Simulation summary

crystal	symmetry	method	B_0 [GPa]
Sn2SeS	Pmc2_1	r²SCAN+rVV10	32
Zr5As3O	P63/mcm	DFT (r2SCAN)	154
antiperovskite Li3SeF	-	DFT (r2SCAN)	51
YBiTe3	R-3	r²SCAN+rVV10	46
CaGa2SiO6	P2_1/c	DFT (r2SCAN)	118
Gd25Rh53	P-3m1	DFT (r2SCAN)	165
Ti3TaO3N	Amm2	DFT (r2SCAN)	246
Y5W2O12	C2/m	r²SCAN+U	173
Ba2MgTeO6	Fm-3m	DFT (r2SCAN)	126
W(AsO3)(AsO4)	P2_13	r²SCAN+U	61
Cu5O6	C2/m	r²SCAN+U+rVV10	129
Pr6Dy9H4O15F11	Amm2	DFT (r2SCAN)	144
PbSnTe2	P4/mmm	r²SCAN+rVV10	46
MgInAlAs2Te	P6_3mc	r²SCAN+rVV10	55
Ti2V5W2Cd5	P4/mmm	DFT (r2SCAN)	105
Zr6CuAu2	Fmmm	DFT-PBEsol	126